InGaZnO$_4$ in a low-density amorphous state at 5.53 g/cm³, In atom (bonded to 5 O; 3.37 Å from the defect) at interstitial H (charge +1; as a hydroxyl; nearest metals Zn at 2.4 Å, In at 2.6 Å, In at 2.7 Å, Ga at 2.9 Å and In at 3.4 Å); LAK on r²SCAN geometries (remark: such values missed their lab check, which had only other elements; a learned potential made the glass; includes a lasting rearrangement of the glass); ¹¹⁵In NMR quadrupolar coupling parameter C_Q: 171 MHz
amorphous In-Ga-Zn oxide (In:Ga:Zn = 5:1:6), In atom (bonded to 6 O; to 5 O without the defect; 2.23 Å from the defect) at an O vacancy (charge +2; the missing O was bonded to 2 In and 2 Zn; nearest metals Zn at 1.9 Å, In at 2.2 Å, In at 2.3 Å, Zn at 2.6 Å and Ga at 3.2 Å); HSE06 on r²SCAN geometries (remark: such values missed their lab check, which had only other elements; a learned potential made the glass); ¹¹⁵In NMR quadrupolar coupling parameter C_Q: 333 MHz
amorphous In-Ga oxide (In:Ga = 1:1), In atom (bonded to 5 O; 2.92 Å from the defect) at interstitial H (charge -1; as H on metal; nearest metals In at 1.9 Å, In at 2.0 Å, Ga at 2.6 Å, In at 2.9 Å and Ga at 3.4 Å); DFT-r2SCAN (remark: such values missed their lab check, which had only other elements; a learned potential made the glass; usually not the lowest form at this charge; includes a lasting rearrangement of the glass); ¹¹⁵In NMR quadrupolar coupling parameter C_Q: 339 MHz; electric field gradient asymmetry parameter: 0.40
amorphous oxide with a metal composition of In:Ga:Zn = 2:2:1, In atom (bonded to 5 O at 2.04 to 2.30 Å), no defects, quench #5; DFT-r2SCAN (remark: such values missed their lab check, which had only other elements; a learned potential made the glass); ¹¹⁵In NMR quadrupolar coupling parameter C_Q: -147 MHz; electric field gradient asymmetry parameter: 0.84
amorphous oxide with a metal composition of In:Ga:Zn = 4:1:1, In atom (bonded to 6 O; 3.92 Å from the defect) at an O vacancy holding one H (charge +1; as H on metal; the missing O was bonded to 3 In and 1 Zn; nearest metals Zn at 1.9 Å, In at 2.1 Å, In at 2.2 Å, In at 2.4 Å and In at 3.6 Å); LAK on r²SCAN geometries (remark: such values missed their lab check, which had only other elements; a learned potential made the glass); ¹¹⁵In NMR quadrupolar coupling parameter C_Q: 145 MHz
amorphous oxide with a metal composition of In:Ga:Zn = 4:2:3, In atom (with a share of the trapped electrons; neighbours O at 2.13, 2.17 and 2.25 Å; nearest metal In at 2.95 Å; 1.88 Å from the defect) at an O vacancy holding one H (charge -1; as H on metal; the missing O was bonded to 3 In and 1 Zn; nearest metals In at 1.9 Å, In at 2.2 Å, In at 2.2 Å, In at 2.4 Å and Zn at 2.9 Å); DFT-r2SCAN (remark: such values missed their lab check, which had only other elements; a learned potential made the glass; it may ionize in a larger cell; metals trap two of the electrons, and in HSE06 such forms are almost never as stable as charge +1); ¹¹⁵In NMR quadrupolar coupling parameter C_Q: -220 MHz; electric field gradient asymmetry parameter: 0.63
amorphous oxide of In and Ga in the atomic ratio 2:1, In atom (bonded to 5 O; to 6 O without the defect; 2.71 Å from the defect) at an O vacancy (charge +2; the missing O was bonded to 3 In and 1 Ga; nearest metals In at 2.1 Å, Ga at 2.1 Å, In at 2.4 Å, In at 2.7 Å and Ga at 3.1 Å); LAK on r²SCAN geometries (remark: such values missed their lab check, which had only other elements; a learned potential made the glass); ¹¹⁵In NMR quadrupolar coupling parameter C_Q: 245 MHz
amorphous In-Zn oxide (In:Zn = 5:1), In atom (neighbours O at 2.10, 2.16, 2.18, 2.25 and 2.61 Å; H at 1.91 Å; nearest metal In at 3.11 Å; 1.91 Å from the defect) at an O vacancy holding one H (charge +1; as H on metal; the missing O was bonded to 3 In; nearest metals In at 2.1 Å, In at 2.3 Å, In at 2.5 Å, In at 3.1 Å and In at 3.2 Å); HSE06 on r²SCAN geometries (remark: such values missed their lab check, which had only other elements; a learned potential made the glass); ¹¹⁵In NMR quadrupolar coupling parameter C_Q: -203 MHz; electric field gradient asymmetry parameter: 0.29